First-principles data

When Mg2Pd [I4/mmm, #139] (on the lattice of Ti2Pd) is calculated with HSE06, the calculated electronic band gap is 0.0 eV.
We ran HSE06 on NiPdSn4 [P4/mmm, #123] (on the lattice of PdAuSn4) and found that its calculated electronic band gap is 0.0 eV.
When Cu2YZr [Amm2, #38] is calculated with HSE06, the calculated electronic band gap is 0.0 eV.
We ran DD-RSH-CAM on tetragonal HfO3Sr and found that its calculated electronic band gap is 7.0 eV. Measurements on HfO3Sr (cubic perovskite, Pm-3m) find a band gap of 6.1 eV.
We ran PBEsol+D3(BJ) on FHO [P2_12_12_1, #19] and found that its calculated electronic band gap is 3.4 eV.
We ran PBEsol on C3GeSi4 [P-43m, #215] (at 3 GPa) and found that its calculated electronic band gap is 0.0 eV.
We ran r2SCAN+SOC on CHfN2Nb2 [Immm, #71] (on the lattice of HfZr2CN2) and found that its calculated electronic band gap is 0.0 eV.
We ran LDA on C5Si4Ti [Imm2, #44] and found that its calculated electronic band gap is 1.2 eV.